Task: estimate the DFT (r2SCAN) result for ZrWMo2N4 (space group P2/m, monoclinic) (+3% uniaxial strain along [010], other dimensions held).
Answer: DOS near E_F (about ±0.2 eV) 0.459 states/eV per atom, E(ε) − E(0) 14.18 meV per atom and applied uniaxial stress (σ > 0 for tension) 14.11 GPa

Q: What does PET-MAD-S 1.6 (machine-learned potential) give for Al3GaO6 (space group Cm, monoclinic) (-3% biaxial strain in the (010) plane)?
A: The average volume per atom is 9.3 A^3/atom.

Q: What does SevenNet-0 (machine-learned potential) give for TiSiO4 (space group Cmmm, orthorhombic)?
A: The average volume per atom is 9.3 A^3/atom.

Q: What does DFT (LDA) give for ZrHf3Si4 (space group Cmc21, orthorhombic) (Cmc21 order with 50% unlike pairs)?
A: The DOS near E_F (about ±0.4 eV) is 0.285 states/eV per atom.

Task: estimate the DFT-PBE result for pyrochlore Cd2Os2O7.
Answer: DOS near E_F (about ±0.4 eV) 0.545 states/eV per atom

Q: What does DFT-PBE give for CuCo4InS8 (space group F-43m, cubic) (at 4 GPa)?
A: The unit-cell parameter a is 9.605 angstrom, the ρ is 5.026 g/cm3, the nearest-neighbor distance averaged over all atoms is 2.266 angstrom and the mean bond length between the Cu site and its 4 nearest neighbours is 2.315 angstrom.

Q: What does r2SCAN+rVV10 give for AlB5P6 (space group P-62m, hexagonal)?
A: The calculated band gap E_g is 0.55 eV.

Q: What does vdW-DF-cx give for Nb2C (space group Pnma, orthorhombic)?
A: The average volume per atom is 13.9 A^3/atom.